Computed values

r2SCAN meta-GGA run on Sc2Ni3Si4 (Cmce) finished: incompressibility = 158 GPa
r2SCAN+rVV10 run on LiBa2Zn16 (#160) finished: incompressibility = 64 GPa
r2SCAN meta-GGA run on Mn3Co2 (#166) finished: incompressibility = 123 GPa
r2SCAN meta-GGA run on Ni2CrSe4 (#8) finished: incompressibility = 71 GPa
r2SCAN meta-GGA run on Sc4ZrN5 (#139) finished: incompressibility = 225 GPa
r2SCAN+U+rVV10 run on CrTi2O6 (P-31m) finished: incompressibility = 222 GPa
r2SCAN meta-GGA run on Hf4PdC3 (#166) finished: incompressibility = 201 GPa
r2SCAN+rVV10 run on Pd2AuTe6 (#162) finished: incompressibility = 65 GPa
r2SCAN meta-GGA run on Co2GaSn (#225) finished: incompressibility = 159 GPa
r2SCAN+rVV10 run on RhPdPb4 (#97) finished: incompressibility = 89 GPa
r2SCAN meta-GGA run on Zr3Rh7Si4 (#12) finished: incompressibility = 212 GPa
r2SCAN meta-GGA run on Mo3Pd5 (Pmm2) finished: incompressibility = 204 GPa
r2SCAN meta-GGA run on Cu4MnTe4 (I-42m) finished: incompressibility = 56 GPa
r2SCAN+rVV10 run on ZnMnB4C16N16 (#164) finished: incompressibility = 20 GPa
r2SCAN meta-GGA run on Hf3Ta3N (#227) finished: incompressibility = 173 GPa
r2SCAN meta-GGA run on AgZnInTe3 (#20) finished: incompressibility = 44 GPa